Simulation summary

Ti5Sn2S12 (C2/m)
functional: r²SCAN
mass density: 3.27 g/cm3
energy above the lowest-energy combination of other phases: 23 meV/atom
cohesive energy of the solid: 4.70 eV atom⁻¹

LaHf2TaO8 (P2)
functional: r²SCAN
mass density: 8.55 g/cm3
cohesive energy of the solid: 7.54 eV atom⁻¹

Mn6Co6BP5 (P-62m)
functional: r²SCAN
mass density: 7.13 g/cm3
energy above the lowest-energy combination of other phases: 52 meV/atom
cohesive energy of the solid: 4.48 eV atom⁻¹
N(EF): 0.48 per eV per atom

LiCa4MnOs2O12 (P21/c)
functional: r²SCAN+U
mass density: 5.83 g/cm3
energy above the lowest-energy combination of other phases: -3 meV/atom